Calculated properties

With r2SCAN+rVV10, we obtain for the band of the bend of OH bonded to Si (the higher in wavenumber of 2 such; one mode per cell) at the reacting site after the step O-H* + Hf(OMe)4 → O-Hf(OMe)3* + MeOH on α-cristobalite SiO2(101) with a single-silanol density of 4.9 nm⁻² (1.6 nm² cell) (remark: such values missed their lab check in r2SCAN+rVV10; the product may have lower forms) a harmonic vibrational wavenumber ν̃ of 1077 cm^-1 and a harmonic band position after H → D exchange of 801 cm^-1.